First-principles data

Formula & Symmetry & System & Functional & Remark & Defect formation energy at mid-gap [eV] & Equilibrium charge state for a mid-gap Fermi level [e] \\
\hline
HfO4Zr & Cmmm, #65 & Ag atom occupying a Hf lattice site (Ag_{Hf}), with the pure elements as reservoirs & rev-vdW-DF2 with HSE06 band edges & not checked against measurements & 10.29 & -3 \\